First-principles data

wurtzite ZnO, clean (101̄0) surface, ordered monolayer of the carboxylic acid C7H5F9O2 (R-COOH → RCOO* + H*, R = 1H,1H,2H,2H-perfluorohexyl, H* on a surface anion), molecular coverage 2.39 nm⁻², 2 per periodic cell / r²SCAN+rVV10 on rev-vdW-DF2 geometries (remark: this kind of calculation missed its lab check; such changes were mostly too negative) / vacuum level shift ΔE_vac on coating, excluding band bending 0.38 eV
RuO₂ in P4₂/mnm, #136, rutile-type structure, shear on (110) along [001], other stresses relaxed / r2SCAN (remark: run without spin, though a magnetic state lies lower at the highest stress; past the first instability in r2SCAN) / minimum eigenvalue of the acoustic tensor at 28% shear strain 24.9 GPa
amorphous oxide of In and Zn in the atomic ratio 1:2, In atom (bonded to 6 O at 2.00 to 2.48 Å), undefected host, quenched structure no. 6 / r2SCAN (remark: such values missed their lab check, which had only other elements; a learned potential made the glass) / C_Q (e²qQ/h) of ¹¹⁵In -340 MHz / η (EFG) 0.64
gas-phase dissociative ionization e⁻ + Nb(OMe)3 → Nb(OMe)2 + OCH3⁺ (rearranged) + 2 e⁻ / CCSD(T)//ωB97X-D3(BJ) (remark: not checked against measurements) / thermodynamic energy threshold E_thr at 0 K 11.42 eV